## orthorhombic CuCr₂PuO₈ (Cmmm, orthorhombic)
r²SCAN+U results
electronic density of states at the Fermi level N(E_F): 0.36 per eV per atom

## orthorhombic Y₃Pt₄Al₄ (Immm, orthorhombic)
r2SCAN results
electronic density of states at the Fermi level N(E_F): 0.59 per eV per atom

## monoclinic La₆Ir₂AuTe₃ (C2/m, monoclinic)
r²SCAN+rVV10 results
electronic density of states at the Fermi level N(E_F): 0.70 per eV per atom

## hexagonal V₄SiC₂S (P6̄m2, hexagonal)
r2SCAN results
electronic density of states at the Fermi level N(E_F): 0.55 per eV per atom

## rhombohedral Sc₂Hf₂Rh₃ (R3̄m, rhombohedral)
r2SCAN results
electronic density of states at the Fermi level N(E_F): 0.38 per eV per atom

## orthorhombic Ni₅AgZn₆ (Cmmm, orthorhombic)
r2SCAN results
electronic density of states at the Fermi level N(E_F): 0.29 per eV per atom

## rhombohedral Ti₂PTe₂ (R3̄m, rhombohedral)
r²SCAN+rVV10 results
electronic density of states at the Fermi level N(E_F): 0.40 per eV per atom

## monoclinic Sr₃PdBi₃ (C2/m, monoclinic)
r²SCAN+rVV10 results
electronic density of states at the Fermi level N(E_F): 0.43 per eV per atom

## tetragonal YMg₂Ag₂ (I4/mmm, tetragonal)
r2SCAN results
electronic density of states at the Fermi level N(E_F): 0.56 per eV per atom

## orthorhombic Pr₃Cu₄Sn₄ (Immm, orthorhombic)
r2SCAN results
electronic density of states at the Fermi level N(E_F): 0.21 per eV per atom

## tetragonal Mg₄Sb₂N (I4/mmm, tetragonal)
r2SCAN results
electronic density of states at the Fermi level N(E_F): 0.41 per eV per atom

## rhombohedral YScAu₄Al₂ (R3̄m, rhombohedral)
r2SCAN results
electronic density of states at the Fermi level N(E_F): 0.37 per eV per atom

## PtGeSi (P21/c)
r2SCAN results
electronic density of states at the Fermi level N(E_F): 0.38 per eV per atom

## cubic MgNiRhGa (F4̄3m, cubic)
r2SCAN results
electronic density of states at the Fermi level N(E_F): 0.47 per eV per atom

## monoclinic La₃Au₄Ga₇ (C2/m, monoclinic)
r2SCAN results
electronic density of states at the Fermi level N(E_F): 0.36 per eV per atom

## Sc4BiSe2 (Cmcm)
r2SCAN results
electronic density of states at the Fermi level N(E_F): 0.55 per eV per atom

## Sn3SbTe4 (I4/mmm)
r²SCAN+rVV10 results
electronic density of states at the Fermi level N(E_F): 0.32 per eV per atom

## monoclinic Tl₂In₂Se₃ (C2/m, monoclinic)
r²SCAN+rVV10 results
electronic density of states at the Fermi level N(E_F): 0.008 per eV per atom

## tetragonal SrCrRuP₂ (I4̄m2, tetragonal)
r2SCAN results
electronic density of states at the Fermi level N(E_F): 0.32 per eV per atom

## tetragonal Pd₅InP (P4/mmm, tetragonal)
r2SCAN results
electronic density of states at the Fermi level N(E_F): 0.15 per eV per atom

## Sc4HfAg (P4/mmm)
r2SCAN results
electronic density of states at the Fermi level N(E_F): 1.22 per eV per atom

## PdBiSb (F-43m)
r²SCAN+rVV10 results
electronic density of states at the Fermi level N(E_F): 0.27 per eV per atom

## monoclinic VMo₄Al (C2/m, monoclinic)
r2SCAN results
electronic density of states at the Fermi level N(E_F): 0.68 per eV per atom

## BaSr5Au4 (C2/m)
r2SCAN results
electronic density of states at the Fermi level N(E_F): 0.71 per eV per atom

## tetragonal BaGdCo₂O₅ (P4/mmm, tetragonal)
r²SCAN+U results
electronic density of states at the Fermi level N(E_F): 0.10 per eV per atom

## cubic HfRhPdCu (F4̄3m, cubic)
r2SCAN results
electronic density of states at the Fermi level N(E_F): 0.50 per eV per atom

## orthorhombic Mg₂AgSn₂ (Cmmm, orthorhombic)
r2SCAN results
electronic density of states at the Fermi level N(E_F): 0.41 per eV per atom

## tetragonal SrAu₂Al₂ (I4/mmm, tetragonal)
r2SCAN results
electronic density of states at the Fermi level N(E_F): 0.47 per eV per atom

## Ba2PaZrO6 (P4/mmm)
r2SCAN results
electronic density of states at the Fermi level N(E_F): 0.43 per eV per atom

## rhombohedral La₂SI₂ (R3̄m, rhombohedral)
r²SCAN+rVV10 results
electronic density of states at the Fermi level N(E_F): 0.28 per eV per atom

## monoclinic CuGeSe₃ (C2/m, monoclinic)
r²SCAN+rVV10 results
electronic density of states at the Fermi level N(E_F): 0.42 per eV per atom

## CaPd7Au4 (P-1)
r2SCAN results
electronic density of states at the Fermi level N(E_F): 0.37 per eV per atom